Simulation summary

C13H10N4S5 (C2) by RS-DDH => calculated band gap 1.72 eV